We ran DFT (LDA) on ordered Pb4Se2.5S0.5 (C2/m) (remark: doubtful: it includes the strain energy of another functional's geometry) and found that its excess enthalpy over a mechanical mixture of R-3m Pb4S3 and R-3m Pb4Se3 is 0.280 meV atom⁻¹.